First-principles data

[optB88-vdW] BiBrCa₂ (R3̄m) (remark: without LO-TO splitting): maximum zone-center phonon frequency (no LO-TO splitting) = 202 cm⁻¹
[r2SCAN] YIn4P5 (I-4m2) (remark: without LO-TO splitting): maximum zone-center phonon frequency (no LO-TO splitting) = 346 cm⁻¹
[PBEsol] K2PtF4 (P4/mmm) (remark: without LO-TO splitting): maximum zone-center phonon frequency (no LO-TO splitting) = 535 cm⁻¹
[SevenNet-0 (machine-learned potential)] ordered La₃As₁.₅P₀.₅ (Cm), +1.5% strain along the [100] axis, no transverse cell relaxation (remark: without LO-TO splitting): maximum zone-center phonon frequency (no LO-TO splitting) = 218 cm⁻¹